orthorhombic RhSn2 in Cmce, No. 64, (111)-oriented surface / RPBE / RPBE-calculated adsorption energy E_ads for CO: -0.99 eV
cubic NpAuPb in F-43m, No. 216, (111)-oriented surface / RPBE / RPBE-calculated adsorption energy E_ads for CO: -1.10 eV
tetragonal Pt5SnP in P4/mmm, No. 123, (112)-oriented surface / RPBE / RPBE-calculated adsorption energy E_ads for CO: -1.57 eV
CrRh2Te4 in C2/m, (101) surface / RPBE / RPBE-calculated adsorption energy E_ads for CO: -1.00 eV